crystal; space group; method; E_f [eV atom⁻¹]
Nb6AlGa; Pm-3; PET-OMat-S (machine-learned potential); -0.18
orthorhombic La2ScY; Pmmm; rev-vdW-DF2; 0.04